{"compound": "Al5P2As3", "space_group": "I-4m2", "system": "at 2 GPa", "method": "GFN1-xTB (tight binding)", "V/N [Å^3/atom]": 20.9}
{"compound": "NbS3Se3TiZr", "space_group": "R3", "method": "r2SCAN+D3(BJ)", "V/N [Å^3/atom]": 21.6}